DFT results

Calculations on triclinic C16H22Br6F2N2Sn (P-1) with SevenNet-l3i5+D3(BJ) (machine-learned potential) yield a G_H of 4.36 GPa, a Hill-averaged Young's modulus of 11.76 GPa and a Poisson's ratio (Voigt–Reuss–Hill average) of 0.347.

With PBEsol, we obtain for Au4Ga3Pb3 (P3m1) a volume of 22.6 Å^3/atom.